We ran SevenNet-0 (machine-learned potential) on the NiAsS (100) surface (No. 29) (11.2 Å film) and found that its specific surface energy is 0.31 J/m².